Computed values

formula & space group & case & theory & remark & result \\
\hline
Mo1 S1 Te1 & P2$_{1}$/m & species: Te, start: crystal & r²SCAN+D4 & the crystal is unstable & reaction energy for loss of solid Te 0.19 eV per Te atom \\
Al1 In1 Te2 & I4/mcm & - & r²SCAN+rVV10 & - & reaction energy for loss of solid Te 0.90 eV per Te atom; weight loss as tellurium in the first decomposition step 64.3 % \\